{"formula": "ZnInAsTe (11-20)", "sg": "R3m", "case": "slab thickness = 8.6 Å", "xc": "HSE06", "ionization energy [eV]": 5.52}
{"formula": "TiTa", "sg": "P4/nmm", "case": "(001) surface, 12.9 Å film", "xc": "r²SCAN+rVV10", "remark": "doubtful: it includes the strain energy of another functional's geometry", "surface energy [J/m²]": 1.81}
{"formula": "Ag₂Au₆InSb", "sg": "C2", "xc": "PET-OMat-S (machine-learned potential)", "shear modulus (Hill average) [GPa]": 11.80, "Young's modulus (Hill average) [GPa]": 34.03, "highest zone-centre vibration of the computed cell [cm⁻¹]": 132.4, "energy of mixing from AgAu3Sb and AgAu3In in the C2/c structure [meV/atom]": 1.698, "Poisson's ratio (Hill average)": 0.443, "longitudinal speed of sound in a polycrystal [km/s]": 2.837}
{"formula": "TaNbIn", "sg": "I4mm", "xc": "PBEsol+DMFT", "largest lasting moment of a d shell in the paramagnet [μB]": 0.131, "largest instantaneous moment of a d shell [μB]": 1.741, "mass enhancement of the quasiparticles": 1.067}
{"formula": "Ba₄LaO₅ (100)", "sg": "I4", "case": "slab thickness = 12.8 Å", "xc": "HSEsol", "density of states within about 0.2 eV of the Fermi level [states/eV per atom]": 0.210}
{"formula": "In₅Ga₂AsSb₆", "sg": "Cm", "case": "aluminum-for-gallium substitution (next to 1 As and 3 Sb), sublattice concentration 1/6", "xc": "PET-MAD-S 1.6 (machine-learned potential)", "substitution energy [eV]": -0.11}
{"formula": "ilmenite-type lithium metaniobate", "xc": "HLE16", "calculated widest gap near the Fermi level [eV]": 3.990, "calculated gap between filled and empty levels [eV]": 3.990, "measured": "LiNbO3 (trigonal, R3c): band gap 4.2 eV (single crystal)"}
{"formula": "PbSn5Se6", "sg": "C2/m", "xc": "MACE-MPA-0 (machine-learned potential)", "volume [Å³ per atom]": 28.1}